First-principles data

DFT-PBEsol predicts that AuAgCa₄O₆ (Cmcm, No. 63) (at p = 20 GPa) has a computed lowest direct band-gap energy E_dir of 1.491 eV.